[rev-vdW-DF2] adsorbate-free RuAl(110), ordered monolayer of the carboxylic acid C8H8O2 (R-COOH → RCOO* + ½ H2, R = benzyl), Γ = 3.99 molecules nm⁻², 2/cell (remark: r2SCAN+rVV10's magnetism here may be an artefact): mean number of adsorbate–substrate bonds = 2 per molecule, mean bond length between adsorbate O and surface Al = 1.90 Å, mean bond length between adsorbate O and surface Ru = 2.13 Å
[rev-vdW-DF2] bare hexagonal La2O3(0001), ordered monolayer of the carboxylic acid C7H6O2 (R-COOH → RCOO* + H*, R = phenyl, H* on a surface anion), 3.74 molecules per nm², 2 per cell (remark: includes a rearrangement of the surface): mean number of adsorbate–substrate bonds = 3 per molecule, mean bond length between adsorbate O and surface La = 2.70 Å
[rev-vdW-DF2] bare rutile TiO2(110), ordered monolayer of the carboxylic acid C7HF5O2 (R-COOH → RCOO* + H*, R = pentafluorophenyl, H* on a surface anion), Γ = 2.61 molecules nm⁻², 1/cell (remark: sensitive to the slab's thickness): mean number of adsorbate–substrate bonds = 2 per molecule, mean bond length between adsorbate O and surface Ti = 2.09 Å
[rev-vdW-DF2] bare AlN(10-10), ordered monolayer of the phosphonic acid C12H11O3P (R-PO(OH)2 → RPO3H* + H*, R = biphenyl-4-yl, H* on a surface anion), 2.59 molecules per nm², 2 per cell (remark: protons moved, so the layer isn't quite the equation's product): mean number of adsorbate–substrate bonds = 2 per molecule, mean bond length between adsorbate O and surface Al = 1.75 Å
[rev-vdW-DF2] clean Ag(111), ordered monolayer of C6H6O (R-OH → RO* + ½ H2, R = phenyl), Γ = 3.47 molecules nm⁻², 1/cell: mean number of adsorbate–substrate bonds = 2 per molecule, mean bond length between adsorbate O and surface Ag = 2.30 Å
[rev-vdW-DF2] clean Pt(111), ordered monolayer of the alkyne C8H6 (R-C≡CH → RCC* + ½ H2, R = phenyl), Γ = 4.28 molecules nm⁻², 2/cell: mean number of adsorbate–substrate bonds = 4 per molecule, mean bond length between adsorbate C and surface Pt = 2.06 Å
[rev-vdW-DF2] adsorbate-free GaN(10-10), ordered monolayer of the phosphonic acid C6H7O3P (R-PO(OH)2 → RPO3H* + H*, R = phenyl, H* on a surface anion), Γ = 4.06 molecules nm⁻², 2/cell (remark: protons moved, so the layer isn't quite the equation's product): mean number of adsorbate–substrate bonds = 1.5 per molecule, mean bond length between adsorbate O and surface Ga = 1.87 Å
[rev-vdW-DF2] Ge(100)-(2×1), with one H on each dimer atom, ordered monolayer of the alkene C8H3F5 (Ge-H* + R-CH=CH2 → Ge-CH2CH2R*, R = pentafluorophenyl), 3.13 molecules per nm², 2 per cell: mean number of adsorbate–substrate bonds = 1 per molecule, mean bond length between adsorbate C and surface Ge = 2.00 Å